Calculated properties

| Formula | Symmetry | Case | Method | Result |
|---|---|---|---|---|
| C<sub>11</sub>H<sub>11</sub>FN<sub>2</sub>O | P2<sub>1</sub> | - | r2SCAN+rVV10 | electron density-of-states effective mass 6.7 m0; conduction-band effective DOS at 300 K 4.4e+20 per cm³; splitting between the lowest and second-lowest conduction bands 0.12 eV; m<sub>h</sub>* 8.0 m0; hole DOS effective mass 9.2 m0; N<sub>V</sub> (300 K) 7e+20 per cm³ |
| La<sub>2</sub>MgSn | Fm-3m | 119Sn Mössbauer effect | DFT-r2SCAN | isomer shift (IS) at the Sn site relative to CaSnO<sub>3</sub> or SnO<sub>2</sub> 2.00 mm/s; Mössbauer quadrupole splitting of tin 0.00 mm/s |
| hydrogen selenide (H<sub>2</sub>Se) | Pbcm | - | r2SCAN+rVV10 | energy separation between the two highest valence bands 0.00 eV |
| Y<sub>2</sub>IrZn | Fm-3m | - | DFT-r2SCAN | volume per atom 20.9 Å³/atom |
| La<sub>2</sub>Pt<sub>3</sub>AuGa<sub>4</sub> | P-4m2 | - | DFT-r2SCAN | 5d-projected electron count per Au site in the occupied bands 9.5; Au 5d-band center vs. E<sub>F</sub> (occupied states) -5.15 eV; 4s-projected electron count per Ga site in the occupied bands 1.2; Ga 4s-band center vs. E<sub>F</sub> (occupied states) -6.70 eV; 4p-projected electron count per Ga site in the occupied bands 2.1; Ga 4p-band center vs. E<sub>F</sub> (occupied states) -3.15 eV |
| Li2CaPuCl8 | P-1 | - | r2SCAN+U | depth of the other spin channel's band edge below the valence band maximum 0.04 eV; CBM offset between the two spin channels 1.05 eV |
| La<sub>6</sub>PtSn<sub>2</sub> | P-62m | - | DFT-r2SCAN | lanthanum 5d density of states at the Fermi energy per eV per lanthanum atom 0.97; lanthanum 4f density of states at the Fermi energy per eV per lanthanum atom 0.097; platinum 5d density of states at the Fermi energy per eV per platinum atom 0.14; tin 5s density of states at the Fermi energy per eV per tin atom 0.018; tin 5p density of states at the Fermi energy per eV per tin atom 0.28 |
| Y<sub>2</sub>Co<sub>3</sub>Si | R-3m | - | DFT-r2SCAN | N(E<sub>F</sub>) 0.43 per eV per atom |
| Na<sub>2</sub>Li(NH<sub>2</sub>)<sub>3</sub> | P4<sub>2</sub>/m | - | r2SCAN shifted to the HSE06 gap | n<sub>o</sub>(589 nm) 1.64; refractive index n<sub>c</sub> at 589 nm 1.62 |
| K<sub>2</sub>Pt(IO<sub>3</sub>)<sub>6</sub> | R-3 | - | DFT-r2SCAN | hull distance 0.0 meV/atom; E<sub>coh</sub> per atom 3.04 eV atom⁻¹; crystal density 5.28 g/cm³; energy of formation including the spin-orbit interaction -0.586 eV atom⁻¹ |
| TaIr3 | P63/mmc | - | DFT-r2SCAN | bandgap calculated with spin–orbit coupling (SOC) 0.00 eV |
| BaYGa<sub>3</sub>O<sub>7</sub> | Cmm2 | - | DFT-r2SCAN | V<sub>zz</sub>(Ba) 13.5 ×10²¹ V/m²; EFG asymmetry parameter η at the Ba site 0.99; magnitude of e²qQ/h at the Ba site 76.8 MHz; max. NQR freq. (Ba) 44.2 MHz; V<sub>zz</sub>(Y) -14.2 ×10²¹ V/m²; EFG asymmetry parameter η at the Y site 0.34 |
| Sr<sub>2</sub>Ir<sub>2</sub>Zn | Immm | - | DFT-r2SCAN | interband imaginary permittivity ε″ at 0.5 eV 29; interband imaginary permittivity ε″ at 0.75 eV 23; interband imaginary permittivity ε″ at 1 eV 18; interband imaginary permittivity ε″ at 1.25 eV 17; interband imaginary permittivity ε″ at 1.5 eV 15; interband imaginary permittivity ε″ at 2 eV 15 |
| SrScB<sub>12</sub> | P4/mmm | - | DFT-r2SCAN | mean Bader charge on strontium atoms 1.52 e; mean Bader charge on scandium atoms 1.79 e; mean Bader charge on boron atoms -0.28 e |
| Ti<sub>4</sub>Ru<sub>5</sub>Ge | P4/mmm | - | DFT-r2SCAN | bulk modulus B 234 GPa |
| ordered ScTe<sub>0.5</sub>S<sub>0.5</sub> | P6<sub>3</sub>/mmc | - | DFT-r2SCAN | shear modulus of elasticity 51.2 GPa; elastic modulus 128 GPa; Poisson's ratio 0.25; crystal density 4.93 g/cm³; bulk modulus (K) 86.5 GPa; universal anisotropy factor A<sub>U</sub> 0.45 |